DFT results

Within DFT-PBEsol, lanthanum gallate (LaGaO₃) in Pm3̄m is found to have a density of 7.397 g/cm3, a mean nearest-neighbour distance of 2.091 Å, a lattice parameter a of 3.862 Å and a mean bond length between the Ga site and its 6 nearest neighbours of 1.931 Å. In the lab, LaGaO3 (perovskite, Pnma) shows a density of 7.208 g/cm³ (from unit-cell volume).